DFT results

## N_O near the a-HfO2/a-InGaZn4O7 interface, distance to interface 2 = 5.5 Å, in a-HfO2, Hf coordination number 4
DFT-HSE06 results
remark: one site in one model; a metastable level; this method missed its lab check
ε_vert(0→-1) − E_VBM(a-InGaZn4O7): 2.98 eV
E_rel (q: 0 → -1, after the vertical transition): 1.40 eV
ε_vert(-1→0) − E_VBM(a-InGaZn4O7): 0.39 eV
E_rel (q: -1 → 0, after the vertical transition): 1.19 eV
mass-weighted displacement ΔQ between charge states 0 and -1: 5.8 amu^½ Å